At the DFT-LDA level, Ti2Ir3Ga (P4/mmm) shows a formation energy of -0.74 eV per atom.
According to DFT-LDA, VWN2 (P-6, #174) (remark: doubtful: it includes the strain energy of another functional's geometry) has a formation energy of -1.37 eV per atom.
According to LAK, AgSr2Sb (R-3m, #166) has a formation energy of -0.72 eV per atom.
According to SevenNet-0 (machine-learned potential), Sc2TiGaO (P4/mmm) (remark: doubtful: it relaxed to a cell whose proportions differ from the given one's by over 8%) has a formation energy of -1.49 eV per atom.